formula, system, functional, remark, core-level N 1s binding-energy shift (relative to N bonded to 3 C in gaseous IMe) [eV]
"dried a-SiO₂ with strained, exposed Si atoms and 1.4 free OH groups per nm²", "N atom (bonded to 3 C; one of 2 alike) of intact adsorbed 1,3-dimethylimidazol-2-ylidene, surface coverage 0.69 nm⁻²", HSE06 ΔSCF on r2SCAN+rVV10 geometries, "not checked against measurements; one small patch, and a learned potential made the glass; the surface is metastable, as it has a lower form", 1.73